We ran DFT-r2SCAN on TiNi6In (P4/mmm) and found that its Ti 3d electron count per atom (filled states) is 2.9, its Ti 3d-band center vs. E_F (occupied states) is -2.64 eV, its Ni 3d electron count per atom (filled states) is 8.9, its Ni 3d-band center vs. E_F (occupied states) is -1.85 eV, its In 5s electron count per atom (filled states) is 1.3 and its In 5s-band center vs. E_F (occupied states) is -6.69 eV.
We ran DFT-HSE06 on 4H-BaMnO3 (P6_3/mmc) and found that its calculated minimum direct band gap is 3.38 eV.
We ran r2SCAN+rVV10 on AuInSi2Te6 (C2/c) and found that its Pugh's ductility index (B/G) is 2.10, its longitudinal wave velocity is 2.50 km/s, its transverse speed of sound is 1.35 km/s, its Debye-averaged speed of sound is 1.51 km/s, its T_D is 141 K and its minimum lattice thermal conductivity is 0.29 W/m-K.
We ran DFT-r2SCAN on YGaAl (Pnma) and found that its free-carrier plasma frequency is 3.37 eV, its r.m.s. Fermi speed is 4.00 ×10⁵ m/s, its ρ·λ is 18.4 ×10⁻¹⁶ Ω m², its minimum unscreened plasma frequency is 2.86 eV, its maximum Drude plasma frequency is 3.88 eV and its ρλ along the most favorable axis is 13.0 ×10⁻¹⁶ Ω m².